DFT results

- Ir3Pt2P2 [P4/nmm]: r²SCAN+rVV10 density 16.84 g/cm³, energy above competing phases 13 meV/atom, cohesive energy 6.42 eV/atom, states at Fermi level 0.32 per eV per atom
- Al$_{2}$SeF$_{4}$ [C2/m]: r²SCAN+rVV10 density 3.14 g/cm³, cohesive energy 5.09 eV/atom